Relaxed structures from a DFT study of C on Si's site near the interface of Al2O3 on 4H-SiC(0001)

They can include metastable forms and reference structures, such as a clean host or a free molecule. Learned potentials proposed many of the starting structures, and made any amorphous part.

A periodic cell (Al100C151H8O162Si149, charge +1, net moment 1 μB), relaxed in HSE06:
570
Lattice="10.6706 11.0892 0 -11.5242 11.0892 0 0.2194 0.2714 24.2736" pbc="T T T"
C -3.357 11.879 0.13
C 7.739 11.88 0.126
C -0.78 3.078 0.224
C -3.793 3.742 0.214
C -4.624 6.65 0.23
C 0.429 8.204 0.214
C -5.523 9.62 0.188
C 5.575 9.621 0.187
C -1.209 14.166 0.231
C -4.221 14.83 0.223
C -7.252 15.519 0.183
C 3.843 15.523 0.18
C -5.05 17.738 0.231
C -0.006 19.29 0.216
C 0.044 0.083 0.291
C -7.682 7.511 0.284
C 3.42 7.511 0.286
C -2.428 8.907 0.257
C -8.522 10.472 0.277
C 2.58 10.474 0.279
C -0.378 11.173 0.296
C -6.36 12.599 0.324
C 4.737 12.602 0.322
C -2.859 19.994 0.257
C 2.205 2.329 0.373
C 1.283 5.231 0.372
C -1.646 5.974 0.432
C 1.778 13.42 0.376
C 0.851 16.319 0.373
C -2.076 17.061 0.439
Si -2.499 2.517 0.789
Si -6.371 6.187 0.771
Si 4.729 6.182 0.77
Si -4.213 8.395 0.796
Si 6.883 8.394 0.794
Si -5.049 11.346 0.81
Si 6.048 11.349 0.806
Si -2.927 13.603 0.799
Si 5.17 14.357 0.843
Si 0.45 1.833 0.882
Si -3.376 5.445 0.905
Si 1.695 7.012 0.875
Si -7.189 9.204 0.908
Si 3.911 9.204 0.907
Si -10.235 9.892 0.888
Si 0.868 9.892 0.893
Si -2.105 10.674 0.861
Si 8.988 10.674 0.857
Si 0.023 12.924 0.888
Si -5.927 14.351 0.85
Si -3.804 16.533 0.913
Si 1.263 18.098 0.874
Si 2.626 4.047 1.003
Si -1.192 7.696 0.992
Si -8.045 12.153 0.989
Si 3.054 12.156 0.99
Si 2.198 15.14 1.005
Si -1.626 18.782 0.998
Si -0.399 4.736 1.056
Si -0.828 15.823 1.062
C -2.501 2.521 2.72
C -6.373 6.223 2.709
C 4.727 6.216 2.709
C -4.198 8.434 2.717
C 6.894 8.434 2.716
C -5.062 11.379 2.731
C 6.035 11.385 2.728
C -2.932 13.606 2.732
C 5.166 14.36 2.747
C 0.483 1.797 2.779
C -3.372 5.469 2.79
C 1.747 6.968 2.787
C -1.22 7.704 2.849
C -7.217 9.2 2.783
C 3.887 9.201 2.782
C -10.194 9.919 2.78
C 0.916 9.918 2.79
C -2.078 10.662 2.762
C 9.012 10.662 2.758
C -8.06 12.14 2.833
C 3.04 12.143 2.835
C 0.058 12.888 2.784
C -5.929 14.35 2.756
C -3.802 16.56 2.804
C 1.309 18.052 2.782
C 2.609 4.018 2.85
C -0.384 4.739 2.887
C 2.181 15.111 2.852
C -0.816 15.826 2.894
C -1.661 18.79 2.857
Si 5.177 7.939 3.349
Si 6.46 13.124 3.347
Si -1.237 1.299 3.389
Si -2.106 4.234 3.428
Si -5.088 4.998 3.385
Si 3.039 5.751 3.414
Si -2.943 7.202 3.407
Si -5.919 7.945 3.359
Si -8.92 8.686 3.414
Si 2.194 8.69 3.427
Si -0.798 9.437 3.424
Si -3.785 10.156 3.38
Si 7.306 10.155 3.372
Si -6.76 10.904 3.416
Si 4.337 10.905 3.411
Si -9.777 11.64 3.419
Si 1.323 11.644 3.422
Si -1.661 12.388 3.397
Si -4.638 13.109 3.367
Si -7.619 13.87 3.435
Si 3.479 13.877 3.434
Si -2.537 15.32 3.438
Si -5.515 16.076 3.389
Si 2.609 16.846 3.419
Si -3.385 18.296 3.424
Si -1.235 20.525 3.42
Si 0.903 3.504 3.459
Si 0.056 6.476 3.463
Si 0.476 14.596 3.465
Si -0.38 17.565 3.469
C 6.456 13.142 5.249
C -1.237 1.297 5.291
C 0.905 3.502 5.335
C -2.091 4.25 5.314
C -5.083 5.004 5.283
C 3.038 5.731 5.308
C 0.062 6.473 5.339
C -2.938 7.211 5.3
C -5.925 7.948 5.271
C 5.167 7.928 5.259
C 2.22 8.689 5.34
C -0.786 9.437 5.314
C -3.784 10.157 5.281
C 7.296 10.159 5.28
C -6.774 10.901 5.303
C 4.328 10.901 5.303
C -9.772 11.638 5.308
C 1.333 11.642 5.311
C -1.656 12.389 5.299
C -4.645 13.111 5.277
C -7.627 13.858 5.319
C 3.471 13.865 5.318
C 0.478 14.597 5.341
C -2.528 15.336 5.325
C -5.511 16.074 5.288
C 2.607 16.831 5.314
C -0.389 17.563 5.347
C -3.403 18.317 5.337
C 1.753 19.772 5.308
C -1.237 20.525 5.307
Si 0.473 1.776 5.934
Si 2.614 3.999 5.934
Si -0.378 4.742 5.941
Si -3.372 5.489 5.918
Si -6.355 6.234 5.923
Si 4.742 6.209 5.912
Si 1.77 6.961 5.942
Si -1.229 7.71 5.928
Si -4.221 8.439 5.917
Si 6.819 8.462 5.937
Si -7.204 9.175 5.922
Si 3.951 9.172 5.941
Si 0.926 9.916 5.94
Si -2.08 10.661 5.92
Si 9.003 10.661 5.91
Si -5.065 11.386 5.913
Si 6.033 11.415 5.867
Si -8.06 12.128 5.925
Si 3.041 12.135 5.92
Si 0.051 12.87 5.939
Si -2.95 13.608 5.928
Si 8.153 13.619 5.914
Si -5.916 14.346 5.918
Si 5.182 14.371 5.908
Si 2.187 15.1 5.94
Si -0.814 15.83 5.949
Si -3.81 16.574 5.924
Si 1.323 18.052 5.949
Si -1.681 18.805 5.936
Si 0.474 21.002 5.931
C 6.071 11.61 7.699
C 0.474 1.77 7.818
C 2.612 3.991 7.821
C -0.372 4.744 7.823
C -3.36 5.496 7.8
C 4.74 6.195 7.804
C 1.775 6.958 7.824
C -1.222 7.712 7.805
C -4.223 8.438 7.805
C -7.212 9.175 7.817
C 0.97 9.895 7.825
C -2.07 10.658 7.806
C 8.991 10.655 7.793
C -5.071 11.38 7.799
C -8.061 12.127 7.808
C 3.045 12.127 7.802
C 0.059 12.863 7.824
C -2.952 13.611 7.817
C 8.158 13.632 7.803
C -5.911 14.347 7.807
C 5.183 14.391 7.795
C 2.186 15.091 7.827
C -0.817 15.829 7.832
C -3.802 16.591 7.806
C 4.313 17.324 7.814
C 1.31 18.042 7.834
C -1.721 18.813 7.813
C 0.472 20.99 7.815
C 6.669 8.548 7.891
C 4.112 9.176 7.902
Si -0.807 3.009 8.434
Si -1.655 5.992 8.44
Si -2.516 8.932 8.437
Si -0.347 11.126 8.439
Si -3.376 11.875 8.44
Si 7.74 11.899 8.421
Si -6.346 12.617 8.423
Si 4.732 12.668 8.403
Si -9.336 13.353 8.446
Si -1.241 14.089 8.439
Si 6.888 14.879 8.447
Si -7.203 15.556 8.44
Si 3.894 15.601 8.438
Si -0.808 22.215 8.432
Si 1.336 5.218 8.459
Si -4.641 6.714 8.452
Si 3.476 7.395 8.47
Si 0.485 8.178 8.453
Si 8.511 8.961 8.462
Si -5.501 9.659 8.458
Si -8.492 10.409 8.451
Si 2.679 10.412 8.482
Si 1.767 13.362 8.451
Si -4.217 14.862 8.461
Si 0.894 16.313 8.466
Si -2.097 17.081 8.45
Si -5.105 17.759 8.471
Si 3.025 18.545 8.456
Si 0.017 19.272 8.456
C 5.483 9.218 8.57
C 5.547 9.519 10.057
C -0.841 2.974 10.314
C -1.643 5.997 10.31
C -4.634 6.699 10.337
C 3.437 7.4 10.34
C 0.482 8.153 10.343
C -2.527 8.933 10.313
C 8.565 8.935 10.318
C -0.364 11.108 10.319
C 7.679 11.849 10.301
C -3.405 11.865 10.335
C -6.35 12.631 10.293
C 4.744 12.629 10.262
C -1.252 14.068 10.316
C -7.199 15.561 10.333
C 3.904 15.568 10.332
C -2.076 17.088 10.318
C -5.073 17.761 10.328
C 0.045 19.249 10.347
C -0.808 22.198 10.312
C 1.321 5.188 10.358
C -5.515 9.649 10.363
C -8.495 10.419 10.354
C 2.61 10.42 10.368
C -9.333 13.358 10.355
C 1.778 13.359 10.362
C -4.201 14.878 10.375
C 6.895 14.884 10.359
C 0.896 16.287 10.373
C 3.023 18.528 10.352
Si 5.951 11.313 10.818
Si 0.464 1.753 10.897
Si 2.62 3.988 10.947
Si -0.417 4.716 10.932
Si 6.878 8.392 10.938
Si 3.848 9.127 10.899
Si -2.099 10.649 10.904
Si 8.989 10.654 10.902
Si 0.051 12.844 10.901
Si -2.965 13.582 10.901
Si 8.108 13.58 10.894
Si -5.901 14.341 10.921
Si 5.205 14.343 10.906
Si 2.202 15.087 10.949
Si -0.845 15.808 10.943
Si 4.335 17.304 10.941
Si -3.311 5.541 11.03
Si 4.754 6.196 10.954
Si 1.732 6.897 10.968
Si -1.246 7.718 10.957
Si -4.226 8.417 10.993
Si -7.224 9.162 10.956
Si 0.902 9.868 10.956
Si -5.122 11.376 10.978
Si -8.038 12.147 10.957
Si 3.072 12.149 10.966
Si -3.744 16.623 11.036
Si 1.32 18.007 10.968
Si -1.673 18.808 10.964
Si 0.473 20.968 10.951
H 0.485 1.706 12.372
H 4.73 6.182 12.441
O 5.692 11.146 12.407
H 0.078 12.798 12.375
H 4.305 17.276 12.432
O -0.505 4.67 12.515
O 6.863 8.317 12.536
O 3.782 9.175 12.541
O -2.019 10.725 12.536
O 9.06 10.75 12.529
O -0.983 15.743 12.523
O 2.782 4.006 12.625
O 1.817 6.85 12.625
O -1.355 7.894 12.609
O -4.188 8.279 12.589
O -7.345 9.259 12.605
O 0.887 9.656 12.595
O -5.347 11.435 12.607
O -7.889 12.244 12.632
O 3.249 12.226 12.639
O -3.076 13.519 12.562
O 7.986 13.523 12.551
O -5.907 14.273 12.591
O 5.207 14.259 12.577
O 2.368 15.098 12.628
O -3.578 16.848 12.649
O 1.399 17.966 12.629
O -1.806 19.005 12.61
O 0.453 20.779 12.594
O -3.086 5.704 12.659
Al 4.252 10.721 13.402
Al -6.854 10.828 13.476
Al -3.46 18.541 13.528
Al -2.987 7.433 13.555
Al -7.496 13.984 13.552
Al 3.618 13.993 13.553
Al -1.713 4.152 13.669
Al 1.968 8.435 13.684
Al -0.934 9.421 13.688
Al 9.114 12.155 13.731
Al -4.613 13.435 13.747
Al -2.141 15.137 13.687
Al 1.575 19.581 13.672
Al -1.392 20.539 13.688
Al -1.952 12.109 13.752
Al 6.502 13.549 13.8
Al 2.546 5.388 13.941
Al 2.134 16.504 13.936
O -0.79 2.635 14.132
O -1.171 13.671 14.139
O -0.603 11.099 14.397
O 10.443 11.13 14.409
O 2.719 10.079 14.545
O -3.325 3.823 14.597
O -2.403 8.911 14.613
O -8.386 10.133 14.593
O -3.559 12.106 14.601
O 7.489 12.133 14.561
O -6.382 13.031 14.632
O 4.771 13.094 14.638
O -3.774 14.852 14.574
O -2.875 20.016 14.594
O 3.931 4.375 14.727
O 2.859 7.053 14.722
O 3.518 15.484 14.725
O 2.442 18.17 14.722
O 0.458 8.736 14.777
O 0.032 19.889 14.77
Al -10.034 11.025 14.866
Al 1.106 11.028 14.861
O -9.525 12.739 14.872
O 1.623 12.74 14.874
O 1.26 4.53 14.963
O 0.849 15.621 14.954
Al 0.69 2.781 15.059
O -1.313 5.263 15.056
O -5.954 10.468 15.138
O 5.14 10.467 15.082
Al 0.302 13.868 15.064
O -1.745 16.273 15.06
O -3.472 6.833 15.238
O -3.885 17.907 15.221
Al -3.121 5.17 15.744
Al -3.558 16.224 15.71
Al -4.416 11.18 15.78
Al 6.669 11.182 15.75
Al 0.155 5.484 15.994
Al 3.822 9.609 16.033
Al -0.276 16.562 15.977
Al -7.287 9.615 16.062
Al -2.947 8.391 16.222
Al -6.782 12.458 16.244
Al 4.317 12.478 16.223
Al -3.382 19.474 16.209
Al -7.081 15.468 16.415
Al 4.018 15.482 16.417
Al 2.844 7.156 16.481
Al 2.403 18.252 16.481
O -0.152 2.389 16.639
O 0.985 6.884 16.641
Al 0.375 8.609 16.61
O -10.526 10.673 16.622
O 0.592 10.667 16.608
O -0.547 13.472 16.64
O 0.535 17.981 16.602
Al -0.061 19.711 16.599
O -5.295 15.454 16.749
O -6.58 8.007 16.825
O 4.533 8.007 16.805
O -8.8 8.881 16.841
O 2.313 8.88 16.824
O 5.805 15.462 16.761
O -3.732 10.015 16.898
O 7.35 10.018 16.876
O -5.123 12.469 16.891
O 5.973 12.465 16.884
O -7.633 11.118 17.023
O 3.471 11.119 16.975
O -7.479 13.853 17.133
O 3.622 13.861 17.13
O -1.827 19.557 17.139
O -1.394 8.454 17.156
O -2.195 5.083 17.326
O 3.26 5.529 17.263
O -2.642 16.153 17.316
O 2.819 16.621 17.26
Al 0.228 0.943 17.566
O 0.355 4.696 17.642
Al -0.178 12.024 17.567
O -0.076 15.791 17.634
O -3.81 7.451 17.712
Al -4.669 14.033 17.693
Al 6.417 14.03 17.699
O -4.235 18.537 17.7
Al -1.057 3.571 17.763
Al 1.937 10.435 17.835
Al -1.48 14.653 17.75
Al -9.184 10.439 17.853
O -2.986 13.708 18.082
O 8.1 13.726 18.093
Al -5.475 7.782 18.201
Al 5.628 7.785 18.193
Al 1.886 5.166 18.416
Al -2.453 6.496 18.368
O -9.685 12.181 18.38
O 1.434 12.171 18.373
Al 1.455 16.251 18.418
Al -2.891 17.563 18.356
O -1.425 11.217 18.546
O 9.645 11.229 18.537
O 0.585 9.063 18.617
Al -8.251 13.194 18.577
Al 2.853 13.199 18.577
O 0.146 20.151 18.623
Al -3.978 10.311 18.685
Al 7.126 10.319 18.668
O -5.555 9.481 18.89
O 5.55 9.481 18.882
Al -1.196 9.084 18.982
Al -1.634 20.157 18.97
O -0.467 2.617 19.242
O 2.377 3.549 19.205
O -0.887 13.701 19.236
O 1.947 14.636 19.204
O -8.402 9.983 19.341
O 2.718 9.971 19.319
O -1.277 7.252 19.432
Al -2.369 12.542 19.399
Al 8.719 12.551 19.401
O -5.358 14.549 19.359
O 5.732 14.552 19.362
O -1.714 18.33 19.414
O -5.742 6.461 19.514
O 5.36 6.463 19.511
O -4.148 11.901 19.547
O 6.941 11.904 19.543
O -6.926 12.273 19.484
O 4.175 12.272 19.476
O -2.906 9.31 19.616
O 8.187 9.309 19.607
O 1.7 6.431 19.683
Al -6.796 10.463 19.677
Al 4.315 10.462 19.676
O 1.265 17.517 19.682
O -2.966 5.525 19.768
Al 1.783 8.422 19.838
O -3.395 16.603 19.765
Al 1.345 19.51 19.842
Al -4.622 5.121 19.945
Al -5.052 16.206 19.947
Al 1.01 2.839 20.122
Al 0.582 13.927 20.126
Al -5.609 13.141 20.456
Al 5.487 13.141 20.456
O -7.734 8.12 20.624
O 3.368 8.121 20.631
Al -1.668 6.3 20.931
Al -2.099 17.385 20.922
O -0.892 9.7 20.968
O -1.324 20.787 20.966
Al -6.675 6.887 21.059
Al 4.428 6.887 21.057
O -10.01 12.458 21.055
O 1.09 12.457 21.053
O 0.682 4.182 21.2
O -1.908 12.244 21.206
O 9.185 12.244 21.203
O 0.25 15.268 21.203
Al 1.509 5.814 21.429
Al -2.584 9.192 21.416
Al 8.509 9.191 21.408
O -6.596 10.319 21.441
O 4.504 10.321 21.44
Al 1.076 16.902 21.43
O 1.367 9.109 21.52
Al -0.371 11.352 21.506
Al 10.722 11.35 21.501
O 0.934 20.186 21.528
O 3.426 5.47 21.609
O -7.105 13.643 21.612
O 3.989 13.641 21.611
O 2.992 16.558 21.608
O -0.07 6.85 21.737
O -2.819 7.405 21.721
O -0.505 17.935 21.732
O -3.249 18.492 21.71
O -4.651 5.148 21.782
O -4.321 13.43 21.794
O 6.776 13.431 21.791
O -5.08 16.236 21.784
O -5.378 7.873 21.86
O 5.722 7.872 21.862
O -1.85 4.702 22.019
O -3.838 10.359 21.975
O 7.259 10.359 21.971
O -2.282 15.79 22.022
Al -8.078 9.327 22.051
Al 3.024 9.328 22.053
Al -8.54 12.531 22.136
Al 2.555 12.53 22.14
Al -3.27 12.031 22.384
Al 7.826 12.031 22.381
Al -3.439 3.961 22.52
Al -0.009 8.535 22.529
Al -5.355 9.592 22.495
Al 5.744 9.592 22.494
Al -3.869 15.048 22.526
Al -0.445 19.619 22.532
Al -4.216 6.786 22.574
Al -7.582 15.153 22.624
Al 3.511 15.154 22.623
Al -4.64 17.874 22.573
Al -0.256 4.223 22.741
Al -0.689 15.312 22.745
O -7.573 8.059 23.149
O -1.74 9.15 23.134
O -8.341 10.963 23.052
O 2.762 10.963 23.055
O -2.175 20.23 23.134
O 2.611 2.815 23.194
O 1.228 5.269 23.232
O 3.528 8.062 23.152
O -11.147 11.429 23.153
O -0.035 11.434 23.157
O 2.183 13.904 23.196
O 0.794 16.358 23.233
H -6.166 12.865 23.504
H 4.929 12.866 23.502
H -1.373 6.295 23.618
H -1.806 17.38 23.624
